Simulation summary

Q: What does HSE06 on r2SCAN+rVV10 geometries give for polar orthorhombic (Pca21) ZrO2 with Gd on 6.25% of the cation sites and Ta on 6.25% of the cation sites (zero stress, single Zr28Gd2Ta2O64 SQS, lowest-energy unconstrained switching path found, 32 f.u. reversed) (remark: not checked against measurements; its saddle is one of uniform reversal)?
A: The ferroelectric switching barrier is 27.9 meV per formula unit.

Task: estimate the r2SCAN with semicore states result for a Ga atom (bonded to 4 O at 1.81 to 1.88 Å) in amorphous indium gallium zinc oxide with an atomic ratio of In:Ga:Zn = 1:3:2 (pristine, quenched model 5) (remark: such values missed their lab check; a learned potential made the glass).
Answer: ⁷¹Ga QCC (C_Q) -20.4 MHz

Q: What does PBEsol (partly with r2SCAN force constants) + T-matrix and Boltzmann transport give for an erbium dopant on a gallium site (Er_Ga) in beta-gallium oxide (C2/m, #12) (octahedral Ga site, neutral charge state, defect concentration 1 × 10²⁰ cm⁻³) (remark: the same calculation in r2SCAN missed its lab check)?
A: The avg. phonon-defect relaxation rate 1/τ_def (f = 1.5 THz) is 12 ns⁻¹, the avg. phonon-defect relaxation rate 1/τ_def (f = 2 THz) is 120 ns⁻¹, the avg. phonon-defect relaxation rate 1/τ_def (f = 3 THz) is 97 ns⁻¹, the avg. phonon-defect relaxation rate 1/τ_def (f = 4 THz) is 55 ns⁻¹ and the avg. phonon-defect relaxation rate 1/τ_def (f = 6 THz) is 49 ns⁻¹.

Task: estimate the r2SCAN result for an H atom (neighbours In at 1.89 Å (which has 4 O), In at 1.91 Å (5 O); nearest O at 2.33 and 2.35 Å) at an O vacancy holding one H (charge 0; as H on metal; the missing O was bonded to 3 In and 1 Ga; nearest metals Zn at 1.7 Å, Ga at 1.8 Å, In at 2.5 Å, Zn at 2.9 Å and Zn at 3.5 Å) in amorphous indium gallium zinc oxide with an atomic ratio of In:Ga:Zn = 3:1:2 (remark: a learned potential made the glass; this form is never the stable one in HSE06).
Answer: atomic s spin population ρs in the PAW sphere 0.008 electrons